Simulation summary

CdSnO2 (P4mm)
functional: PBE
calculated band gap: 0.6 eV